Calculated properties

| crystal | space group | case | theory | remark | result |
|---|---|---|---|---|---|
| Ga-N bond breaking by F⁻(aq) in GaN modeled as a GaCl2(H2O)-NHGa(OH)2(H2O) cluster | - | 3 further explicit waters, etchant at 1 mol/L, a path on which the metal first binds the new group | PBE0-D3(BJ)/SMD//B3LYP-D4 | this method missed its lab check; includes the metal's uptake of water; the metal may hold too few waters; forms with a further bridge, which can be much lower, were left out | reactant-complex free energy at 25 °C, referenced to the free reactants -1.7 kJ/mol; ΔG(separated reactants → TS1) for Ga-F formation with 2 H transfers at 25 °C 19.1 kJ/mol; relative free energy of the pre-cleavage intermediate carrying a new non-aqua ligand on the metal (25 °C, sum of isolated reactants set to zero) -8.4 kJ/mol; relative free energy of TS2 at 25 °C (Ga-N cleavage, separated reactants taken as zero) 48.6 kJ/mol; ΔG_PC relative to isolated reactants (T = 25 °C) -30.9 kJ/mol |
| F- and NH-terminated amorphous Si3N4 (4.3 and 4.3 per nm², respectively) | - | surface N atom (bonded to H and 3 Si; donating an H bond to O; 1.3 Å below the adsorbate-free surface's top heavy atom) beside reacted acetic acid (split into C2H3O2 (on Si) and H (on N)), coverage 0.86 per nm² | r²SCAN ΔSCF on r²SCAN+rVV10 geometries | its lab check passed, but had no case like this; one small patch, and a learned potential made the glass; the surface is metastable, as it has a lower form; other products may be lower | BE(N 1s) relative to E_vac of the surface prior to adsorption (single-line experimental calibration) 404.42 eV; N 1s relative binding energy (substrate line set to zero) 1.61 eV; N 1s core-level shift excluding final-state screening, relative to the same line of the substrate 1.52 eV; N 1s XPS shift due to final-state effects, measured from the substrate's own peak 0.09 eV |
| H-Si(111) surface | - | reaction Si3H8(g) + H* → Si2H5* + SiH4(g) (exchange with a surface group; the molecule's Si atom gives one of its own H atoms to the leaving group, and takes the surface's) at a surface Si atom, 1.15 nm² cell | transition-state theory on HSE06-D3(BJ)//r²SCAN+rVV10 with a CCSD(T) cluster correction | not checked against measurements | log10 of the first-order rate constant in s⁻¹ for barrier crossing from the adsorbed state at 800 °C 3.7; log10 of the first-order rate constant in s⁻¹ for barrier crossing from the adsorbed state at 1000 °C 5.0 |
| decomposition of surface-bound RhH(CO)4 to surface-bound Rh(CO)4 and H on Rh(111) with 7.9 coadsorbed CO per nm² | - | 1.01 nm² cell | harmonic transition-state theory on r²SCAN+rVV10//rev-vdW-DF2 | the same calculation in rev-vdW-DF2 missed its lab check on clean surfaces' barriers; a bond is so stretched that an adsorbate may be little more than its pieces; a ligand is bound by another atom than usual; a pose with a barely broken bond is lower; an adsorbed state may be short-lived; only an estimate, as no saddle converged; the slab's lower magnetic state isn't used; may be too fast, as any rise to the separated fragments isn't counted | log10(k_f/s⁻¹) at 200 °C 12.9; log10(k_f/s⁻¹) at 300 °C 13.1; log10(k_f/s⁻¹) at 400 °C 13.1 |
| α-cristobalite SiO2(101) with 4.9 single silanols per nm² | - | O atom (in C5H5MgO3; bonded to 2 O) of the adsorbed product of the step O-Mg(C5H5)* + O3 → O-Mg(C5H5O3)* (earlier: MgCp2 binds at O-H and loses Cp as CpH), coverage 0.61 per nm² | r²SCAN ΔSCF on r²SCAN+rVV10 geometries | its lab check passed, but had no case like this; the product may have lower forms | O 1s core-level shift excluding final-state screening, relative to the same line of the substrate 2.21 eV |
| wurtzite AlN | P63mc | Sc on Al's site next to Ti on Al's site, charge 0, spin 1/2, about Cs symmetry, nucleus: Al with 4 N at 1.87 to 1.90 Å, 3.16 Å from the atom with the most spin, mean of 2 alike | HSE06 | - | ²⁷Al C_Q 1.78 MHz; η_EFG 0.67; Voronoi spin population of the atom 0.004 electrons; s-orbital spin population in the atom's PAW sphere 0.002 electrons; N_p↑ − N_p↓ in the atom's PAW sphere 0.002 electrons |
| gaseous As(SMe)3 | - | name: tris(methanethiolato)arsine | G0W0@ωB97X-D3(BJ)//ωB97X-D3(BJ) | - | binding energy of occupied level 7, counted from the highest, with levels of like energy grouped 12.2 eV; binding energy of occupied level 8, counted from the highest, with levels of like energy grouped 12.5 eV; binding energy of occupied level 9, counted from the highest, with levels of like energy grouped 13.7 eV; binding energy of occupied level 10, counted from the highest, with levels of like energy grouped 14.7 eV; binding energy of occupied level 11, counted from the highest, with levels of like energy grouped 15.2 eV; binding energy of occupied level 12, counted from the highest, with levels of like energy grouped 17.3 eV |
| 4H-SiC | - | carbon on the silicon site neighboring an oxygen atom occupying a carbon lattice site, 4H polytype, charge +1, spin 1/2, on the hexagonal site of C and the quasi-cubic site of Si, about Cs symmetry, nucleus: Si with 4 C at 1.88 to 1.93 Å, 3.04 Å from the atom with the most spin, mean of 2 alike | r²SCAN on HSE06 geometries | the isotropic part lacks core polarization | isotropic part of the ²⁹Si hyperfine tensor -25.9 MHz; silicon-29 dipolar hyperfine coupling constant (A∥ − A_iso)/2 -2.15 MHz |
| gas-phase protolysis WH2Cp2 + CH3CH2OH → WH(CH3CH2O)Cp2 + H2 | - | - | PW6B95-D3(BJ)//ωB97X-D3(BJ) | the same calculation in ωB97M-V missed its lab check on activation energies | enthalpy barrier at 298 K with respect to the free reactants on the singlet potential energy surface 220.4 kJ/mol |
| free-standing (010) slab of polar orthorhombic (Pca21) ZrO2 with 4 cation layers | - | polar axis c, bare | r²SCAN on r²SCAN+rVV10 geometries | not checked against measurements; it may have no barrier to the lower form; only metastable | surface energy (mean of both faces) 1.8 J/m2; E − E(bulk monoclinic P21/c) 821.7 meV per cation; size of the vacuum-level shift from one face to the other 0.00 eV |
| cubic Y2O3 | Ia-3, No. 206 | copper atom occupying an yttrium lattice site, on the Y site with 6 O neighbours at a mean 2.28 Å, net spin 1 μB at charge +1 and 2 μB at charge 0, in a metastable form at charge 0 | HSE06 | - | (0/+) defect level above the top of the valence band 1.04 eV; (0/+) defect level below the bottom of the conduction band 4.61 eV |
| trigonal vanadium nitride V2N | P-31m, No. 162 | boron hopping between interstitial positions, in the slowest direction, along [001] | PBEsol + harmonic transition-state theory on rescaled r²SCAN geometries and vibrations | not checked against measurements; the lowest interstitial has a host atom off its site, which may take a high barrier to reach; in the undisturbed crystal it would dissolve less, bind to vacancies more strongly and perhaps move faster; one saddle of the network is mostly a move of host atoms, with an assumed prefactor | log10 diffusivity (m²/s, T = 100 °C) -45.0; log10 diffusivity (m²/s, T = 400 °C) -27.7; log10 diffusivity (m²/s, T = 800 °C) -19.7; diffusion E_a (local Arrhenius slope, 400 °C) 2.87 eV; log10 D_0 (D_0 in m²/s, T = 400 °C) -6.2 |
| Ar at the Σ13 (320)[001] symmetric tilt grain boundary in fcc Cu | - | one solute atom per 0.69 nm² | r²SCAN | not checked against measurements | surface segregation energy from a substitutional site in bulk Cu, solute at its most stable site on either fracture surface (negative if bound) -6.05 eV |
| beta-Ga2O3 | C2/m | Mo on Ga's site, on the Ga site with 6 O neighbours at a mean 2.00 Å, net spin 1 μB at charge +2 and 2 μB at charge +1 | HSE06 | such values missed their lab check | emission FWHM at 0 K for electron capture in charge state +2 0.54 eV |
| an extra Be atom in amorphous TiN | - | relaxed from the largest voids, mean over sites | r²SCAN | a learned potential made the glass | local moment on the Be atom at its resting site 0 μB; distance from Be to its nearest neighbor at rest 1.64 Å |
| reaction Hf(cyclo[CCHCHCHCH])(NH)Cl* → Hf(NH)Cl* + cyclo[CCHCHCHCH]* on Hf/N-terminated HfN(100) | - | - | r²SCAN+rVV10//rev-vdW-DF2 | the same calculation in rev-vdW-DF2 missed its lab check; the saddle has no imaginary mode on a rigid slab; a much lower path may exist; DFT didn't follow the whole path | forward activation barrier from the adsorbed reactant 2.46 eV |
| a-In-Ga-O (cation ratio In:Ga = 1:5) | - | O atom (bonded to 1 In and 2 Ga; 3.12 Å from the defect) (the higher in coupling of 2 such) at interstitial H (charge -1; as a hydroxyl; nearest metals Ga at 2.4 Å, In at 2.6 Å, Ga at 2.7 Å, Ga at 2.9 Å and Ga at 2.9 Å) | r²SCAN | such values missed their lab check; a learned potential made the glass; metals trap two of the electrons, and in HSE06 such forms are almost never as stable as charge +1 | electric quadrupole coupling constant C_Q of the O-17 nucleus 5.79 MHz; quadrupolar asymmetry 0.08 |
| a-Ga-Zn-O (cation ratio Ga:Zn = 5:1) | - | Ga atom (neighbours O at 1.81, 1.82, 1.87 and 1.88 Å; nearest metal Ga at 3.10 Å; 4.89 Å from the defect) at an O vacancy holding one H (charge 0; as H on metal; the missing O was bonded to 2 Ga and 2 Zn; nearest metals Zn at 1.8 Å, Ga at 1.9 Å, Ga at 2.0 Å, Zn at 2.2 Å and Ga at 3.3 Å) | HSE06 on r²SCAN geometries | a learned potential made the glass; it may ionize in a larger cell; this form is never the stable one in HSE06 | s-orbital spin population in the atom's PAW sphere 0.008 electrons; n_p↑ − n_p↓ within the atomic PAW sphere 0.006 electrons; l = 2 spin population in the atom's PAW augmentation sphere 0.001 electrons |
| the reaction HCOOH* → COOH* + H* on Ir(111) precovered with 7.8 CO per nm² | - | 1.03 nm² cell | rev-vdW-DF2 | not checked against measurements; the layer rearranges into a higher form than its reference, and a lower one may exist | ΔE_rxn (species adsorbed separately) -0.32 eV |
| amorphous oxide with a metal composition of In:Ga:Zn = 1:4:1 | - | O atom (neighbours Ga at 1.85 Å (which has 4 O), Ga at 2.01 Å (5 O), In at 2.04 Å (6 O)), defect-free, quenched sample 7 | r²SCAN ΔSCF | not checked against measurements; a learned potential made the glass | O 1s core-level shift (CLS) from the mean O binding energy in the pristine film -0.34 eV |
| the reaction SiCl3CH3* → CH3* + SiCl3* on Co(0001) | - | - | optB88-vdW//rev-vdW-DF2 | not checked against measurements | ΔE_rxn (species adsorbed separately) -0.57 eV |
| rock-salt MgO with 2 Al for Mg and 2 Li for Mg in 16 formula units | - | lowest arrangement found, stress-free, space group P4/mmm | r²SCAN+rVV10 | not checked against measurements | Li effective coordination number 5.6; largest deviation of Li from its ideal lattice site 0.00 Å; average Al–ligand bond length 1.941 Å; smallest nearest-neighbor distance around Al 1.906 Å; Al effective coordination number 5.7; largest deviation of Al from its ideal lattice site 0.00 Å |
| fluorinated anatase TiO2(001), with 4.7 terminal F per nm² | - | recoil ejection of F from the surface, kick along the outward normal to the F atom, which has 1 F-Ti bond to the surface and is outermost, 1.28 nm² cell at 0 K | PBEsol on r²SCAN geometries | not checked against measurements | energy cost of removing a neutral fluorine atom with all atomic positions fixed 6.11 eV |
| a-In-Zn-O (cation ratio In:Zn = 1:3) | - | O atom (bonded to 1 In and 3 Zn; 3.95 Å from the defect) at interstitial H (charge -1; as a hydroxyl; nearest metals Zn at 2.3 Å, Zn at 2.5 Å, Zn at 2.7 Å, In at 2.7 Å and In at 2.7 Å) | r²SCAN | such values missed their lab check; a learned potential made the glass; it may ionize in a larger cell; metals trap two of the electrons, and in HSE06 such forms are almost never as stable as charge +1 | electric quadrupole coupling constant C_Q of the O-17 nucleus 2.29 MHz; quadrupolar asymmetry 0.43 |
| Ga-doped tetragonal (P42/nmc) Hf0.25Zr0.75O2 with Ga on 6.25% of cation sites and compensating vacancies on 1.56% of O sites | - | stress-free, one quasi-random Zr23Hf7Ga2O63 cell | HSE06 on r²SCAN+rVV10 geometries | the same calculation in r2SCAN+rVV10 missed its lab check | total energy relative to the ferroelectric orthorhombic phase (Pca21) 7.7 meV per formula unit |
| gas-phase abstraction Ru(MeCp)2 + OH → Ru(cyclo[C(CH2)CHCHCHCH])(MeCp) + H2O | - | - | PW6B95-D3(BJ)//ωB97X-D3(BJ) | the same calculation in ωB97M-V missed its lab check on transition metals' reaction enthalpies | ΔH_rxn at 298 K -104.6 kJ/mol |
| amorphous oxide with a metal composition of In:Ga:Zn = 5:1:6 | - | O atom (bonded to 1 Ga and 3 Zn; 2.48 Å from the defect) at interstitial H (charge -1; as H on metal; nearest metals Zn at 1.6 Å, Zn at 1.9 Å, In at 2.0 Å, Zn at 2.2 Å and In at 3.4 Å) | r²SCAN | not checked against measurements; a learned potential made the glass; usually not the lowest form at this charge; without the cell's charged background, about 0.2 eV higher per unit of positive charge; with the core hole its sign may differ | initial-state chemical shift of the O 1s binding energy from its mean in the defect-free film 0.26 eV; change in the atom's initial-state O 1s binding energy on introducing the defect 0.00 eV |
| H-saturated Si0.5Ge0.5(100)-(2×1) with one H per dimerized surface atom | - | band of the Si-H stretch of SiH bonded to three Ge (mixed with the Si-H stretch of SiH bonded to two Ge and Si; one mode per cell), 1.2 nm² cell | r²SCAN+rVV10 | not checked against measurements; one random arrangement of the alloy | infrared band strength per cell for out-of-plane polarisation 3.3 km/mol |
| a-In-Ga-O (cation ratio In:Ga = 1:2) | - | Ga atom (bonded to 6 O; 3.11 Å from the defect) at an O vacancy with one H 3.6 Å away (charge -1; as H on metal; the missing O was bonded to 1 In and 2 Ga; the metals nearest to the vacant site are In at 1.5 Å, Ga at 1.7 Å, In at 2.5 Å, Ga at 3.0 Å and Ga at 3.3 Å) | r²SCAN | not checked against measurements; a learned potential made the glass; metals trap two of the electrons, and in HSE06 such forms are almost never as stable as charge +1; without the cell's charged background, about 0.2 eV higher per unit of positive charge; with the core hole its sign may differ | initial-state chemical shift of the Ga 1s binding energy from its mean in the defect-free film -0.33 eV; change in the atom's initial-state Ga 1s binding energy on introducing the defect -0.16 eV |
| α-Al2O3 | R-3c | H on O's site, charge -2, 1 unpaired electron, H relaxed off the site, like an interstitial beside a vacancy, no free-carrier scattering, 1e20 defects/cm³, averaged over directions | r²SCAN + T-matrix and Boltzmann transport | this method missed its lab check on dopants that give free carriers; the defect's scattering is probably a little low; leaves out scattering by the defect's spin or reorientation | relative decrease in lattice thermal conductivity κ_L at 300 K 36 %; additional thermal resistivity at 300 K 14 m K/kW |
| reaction Ti(N(CH3)2)3Cp(g) + 6 H2(g) → Ti(s) + 3 HCN(g) + 8 CH4(g) | - | - | optB88-vdW//rev-vdW-DF2 | this method missed its lab check, putting depositions too far uphill | reaction energy from total electronic energies 0.24 eV; reaction Gibbs energy at 200 °C with all gaseous species at partial pressures of 1 bar -2.77 eV; reaction Gibbs energy at 300 °C with all gaseous species at partial pressures of 1 bar -3.48 eV; reaction Gibbs energy at 400 °C with all gaseous species at partial pressures of 1 bar -4.15 eV |
| interstitial H atom close to the interface of HfO2/SiO2 with Si0.75Ge0.25(001) pseudomorphically strained to Si | - | 0.3 Å into the amorphous SiO2 from interface 4, the lower (001) face of Si0.75Ge0.25 against SiO2, bonded to 1 O at charge +1, bonded to 1 Si at charge -1 | TASK | one site in one model; shallow levels aren't counted; its depth differs with its charge | thermodynamically stable charge state for all Fermi levels in the Si0.75Ge0.25 gap -1 e |